DFT results

Q: What does PBEsol ΔSCF on r²SCAN+rVV10 geometries give for an F atom (bonded to W; one of 6 alike) of intact adsorbed WF6 on (10-10) face of beta-Si3N4 bearing 4.5 NH2 and 4.5 NH species per square nanometre (coverage 0.76 × 10¹⁴ cm⁻²) (remark: its lab check passed, but had no case like this; a bond of the surface opens; less sure, as electrons probably drifted into a level that the hole pulls down)?
A: The core-level F 1s binding energy (from the vacuum level of the adsorbate-free surface, calibrated to one measured line) is 688.86 eV.

Q: What does PBEsol ΔSCF on r²SCAN+rVV10 geometries give for an F atom (bonded to Ta; one of 3 alike) of intact adsorbed TaF5 on amorphous HfO2 with 6.7 OH per nm² (coverage 0.84 per nm²) (remark: its lab check passed, but had no case like this; one small patch, and a learned potential made the glass)?
A: The core-level F 1s binding energy (from the vacuum level of the adsorbate-free surface, calibrated to one measured line) is 689.70 eV.